Calculated properties

DFT-r2SCAN gives Zr4Os8Si3B (Pm-3m) an atomic volume of 14.8 Å^3/atom. DFT-HSE06 gives B6CeFeMn (Imm2, orthorhombic) a calculated electronic band gap of 0.00 eV. r²SCAN+rVV10 gives AuGeP (Cc, monoclinic) a net spin moment of 0.00 μB per atom. DFT-r2SCAN predicts that an IrMn3(110) slab (Cmcm, orthorhombic) has a surface formation energy of 2.01 J/m^2. DFT-r2SCAN gives Al12Na10Ni7O36 (C2, monoclinic) a shear elastic modulus of 57 GPa and an E of 144 GPa. r²SCAN+rVV10 predicts that CuMnP2Zn (Immm, orthorhombic) has an atomic volume of 13.2 Å^3/atom. DFT-r2SCAN predicts that F3Ir2K3O6 (R-3c, rhombohedral) has an atomic volume of 15.0 Å^3/atom. DFT-r2SCAN gives Al2Be2O5 (C2/c, monoclinic) an atomic volume of 8.0 Å^3/atom.